Crystal  System  Method  Result
zinc blende AlN with Be on 12.5% of the cation sites and Hf on 12.5% of the cation sites  stress-free, one quasi-random Al36Be6Hf6N48 cell  r2SCAN+rVV10  effective CN of N 3.9; average bond length of N 1.901 Å
layered hexagonal (held flat) Al0.75Sc0.25N with Be on 2.08% of the cation sites and O on 2.08% of the anion sites  stress-free, one quasi-random Al35Sc12BeN47O cell  r2SCAN+rVV10  effective CN of N 4.5; average bond length of N 1.987 Å; effective CN of O 4.0; average bond length of O 2.037 Å
magnesium and hafnium co-doped GaN, hexagonal BN-like polymorph with planarity enforced, 8.33% and 8.33% of cation sites respectively  epitaxial constraint: wurtzite-phase (0001), biaxial strain -2%, single quasirandom configuration, Ga40Mg4Hf4N48  r2SCAN+rVV10  effective CN of N 3.1; average bond length of N 1.846 Å
B1-phase AlN with Sr occupying 4.17% and Ti occupying 4.17% of cation sites  zero pressure, one Al44Sr2Ti2N48 SQS  r2SCAN+rVV10  effective CN of N 5.7; average bond length of N 2.037 Å
magnesium and titanium co-doped GaN, hexagonal BN-like polymorph with planarity enforced, 8.33% and 8.33% of cation sites respectively  epitaxial constraint: wurtzite-phase (0001), biaxial strain +2%, single quasirandom configuration, Ga40Mg4Ti4N48  r2SCAN+rVV10  effective CN of N 3.4; average bond length of N 1.911 Å
zinc and titanium co-doped AlN, hexagonal BN-like polymorph with planarity enforced, 16.7% and 16.7% of cation sites respectively  epitaxial constraint: wurtzite-phase (0001), biaxial strain -2%, single quasirandom configuration, Al32Zn8Ti8N48  r2SCAN+rVV10  effective CN of N 3.3; average bond length of N 1.811 Å
beryllium and tin co-doped AlN, hexagonal BN-like polymorph with planarity enforced, 12.5% and 12.5% of cation sites respectively  zero pressure, one Al36Be6Sn6N48 SQS  r2SCAN+rVV10  effective CN of N 4.1; average bond length of N 1.929 Å
zinc blende AlN co-doped with 4.17% Ga and 4.17% La on the cation sites  zero pressure, one Al44Ga2La2N48 SQS  r2SCAN+rVV10  effective CN of N 3.9; average bond length of N 1.901 Å
magnesium and hafnium co-doped AlN, hexagonal BN-like polymorph with planarity enforced, 16.7% and 16.7% of cation sites respectively  epitaxial constraint: wurtzite-phase (0001), biaxial strain -3%, single quasirandom configuration, Al32Mg8Hf8N48  r2SCAN+rVV10  effective CN of N 3.2; average bond length of N 1.827 Å
zinc blende GaN co-doped with 16.7% Be and 16.7% Hf on the cation sites  zero pressure, one Ga32Be8Hf8N48 SQS  r2SCAN+rVV10  effective CN of N 3.9; average bond length of N 1.938 Å
rock salt GaN with Li on 4.17% of the cation sites and Ta on 4.17% of the cation sites  stress-free, one quasi-random Ga44Li2Ta2N48 cell  r2SCAN+rVV10  effective CN of N 5.9; average bond length of N 2.106 Å